Computed values

When the MgRuIn2 (110) surface (Cmcm, #63) (film thickness 9.7 Å) is calculated with r²SCAN, the work function Φ is 3.66 eV.